At the r2SCAN meta-GGA level, a Sc(Zr) center in zircon (ZrSiO4) (25% Sc) shows a lattice constant a of 6.614 Å, a lattice constant c of 6.003 Å, a mean distance from the doped site to its 8 nearest neighbours of 2.226 Å and a change in volume per atom of -0.043 %.

According to rVV10, a two-dimensional crystal of MnGeTe3 (R-3) (1 layer) has a calculated band gap of 0.00 eV.

At the r2SCAN meta-GGA level, a Cu(Ni) center (next to 4 Mo and 8 Pt) in MoPt4Ni3 (C2/m) (1 in 12) shows a lattice constant a of 5.416 Å, a lattice constant b of 5.418 Å, a lattice constant c of 7.946 Å, a mean distance from the doped site to its 12 nearest neighbours of 2.705 Å and a change in volume per atom of 0.295 %.

According to r2SCAN meta-GGA, a V(Pd) (q = 0) center (11-fold site) in YPd5Si (P4/mmm) (28-atom cell, from the pure elements) has a formation energy of 1.93 eV.

At the MVS level, SiBi3O7 (C2221) shows a density of states within about 0.4 eV of the Fermi level of 0.255 states/eV per atom.

At the PET-OMat-S (machine-learned potential) level, Mg2Cd2Zn2Se5S (C2) shows a shear modulus (Hill average) of 19.29 GPa, a Young's modulus (Hill average) of 51.17 GPa, a highest zone-centre vibration of the computed cell of 314.6 cm⁻¹, an energy of mixing from MgCdZnS3 and MgCdZnSe3 in the Imm2 structure of -0.152 meV/atom, a Poisson's ratio (Hill average) of 0.327 and a longitudinal speed of sound in a polycrystal of 4.119 km/s.

At the HSE06 hybrid DFT level, ordered EuMg0.5Zn0.5Al3 (C222) shows an energy of mixing from EuMgAl3 and EuZnAl3 in the I-4m2 structure of 2.417 meV/atom, a Poisson's ratio (Hill average) of 0.187, a longitudinal speed of sound in a polycrystal of 5.158 km/s, a transverse speed of sound in a polycrystal of 3.201 km/s and an elastic Debye temperature of 375.2 K.

According to HSE06 hybrid DFT, Au5In9Sn (Cm) has a density of states within about 0.4 eV of the Fermi level of 0.305 states/eV per atom.

At the DFT (PBEsol) level, a neutral Rh interstitial in Zr3RhGa5 (P31m) (27-atom cell) shows a density of states within about 0.4 eV of the Fermi level of 0.400 states/eV per atom.

According to BEEF-vdW, Fe4Pt3CuNi (Cm) has a net magnetic moment of 1.43 μB/atom.

According to vdW-DF2, ordered SrBa1.5Ca0.5NSb (Fmmm) has a formation energy of -0.98 eV/atom.

According to DFT-LDA, a Cl(P) center in CaCu2P2 (I4/mmm) (1 in 18) has a density of states within about 0.4 eV of the Fermi level of 0.286 states/eV per atom.

According to r2SCAN meta-GGA, a (110) slab of LaY4Au5 (P4/mmm) (5.0 Å film) has a density of states within about 0.2 eV of the Fermi level of 0.906 states/eV per atom.

At the DFT (PBEsol) level, LaScP2 (R-3m) shows a volume of 22.2 Å³/atom.

According to r2SCAN meta-GGA, Mg2CuInSe4 (Cm) has a lattice constant a of 15.31 Å, a lattice constant b of 4.177 Å and a lattice constant c of 7.218 Å.

At the HSE06+D3(BJ) level, InBi4Te7 (P-3m1) shows a density of states within about 0.4 eV of the Fermi level of 0.187 states/eV per atom, a shear modulus (Hill average) of 20.94 GPa, a Young's modulus (Hill average) of 54.41 GPa, an elastic constant C11 of 74.05 GPa, an elastic constant C12 of 32.00 GPa and an elastic constant C13 of 33.51 GPa.